Calculated properties

As2BaHg2O8 in P21/c, #14, (111) slab | r²SCAN | surface energy γ 0.45 J m⁻²
CaYMnZrO6 in Cc, (20-1) surface | r²SCAN | surface energy γ 1.32 J m⁻²
Nb2O7Se in Cc, #9, spin-restricted | r²SCAN+rVV10 | cell volume per atom 12.5 Å3/atom
As3Cr2In in P-6m2, #187 | r²SCAN | E_form -0.30 eV/atom